First-principles data

CrNbO4 (chromium orthoniobate) [I4_1md, No. 109] | r2SCAN+U | density: 5.31 g/cm³